{"formula": "fluorine-terminated m-HfO2(-111) with a F surface density of 18.3 nm⁻²", "case": "reaction Hf* + F* + Hacac(g) → Hf(acac)* + HF(g) at a top Hf atom (originally bonded to already come out onto the surface, 6.3 Å from its site, and has 6 F), in a rebuilt form of the surface, 1.31 nm² cell", "xc": "rev-vdW-DF2//r2SCAN+rVV10", "remark": "not checked against measurements; the surface has many rebuilt forms, and lower ones may exist; the surface is metastable, as it has a lower form", "reaction energy of the ligand's uptake [eV]": -0.75}
{"formula": "amorphous Al2O3 surface with an F coverage of 7.2 nm⁻²", "case": "reaction AlBr2* + F* + SiBr4(g) → AlBr3* + SiFBr3(g) at a top Al atom (originally bonded to 2 O and 2 F), 1.11 nm² cell", "xc": "rev-vdW-DF2//r2SCAN+rVV10", "remark": "not checked against measurements; a state may be metastable; one patch of a glass that a learned potential made; the surface is metastable, as it has a lower form", "reaction energy of the ligand's uptake [eV]": 1.04}
{"formula": "α-AlF3(01-12) at its fivefold site", "case": "reaction AlBr2* + F* + SiBr4(g) → AlBr3* + SiFBr3(g) at a top Al atom (originally bonded to 5 F), 1.92 nm² cell", "xc": "rev-vdW-DF2//r2SCAN+rVV10", "remark": "not checked against measurements; a state may be metastable", "reaction energy of the ligand's uptake [eV]": 1.06}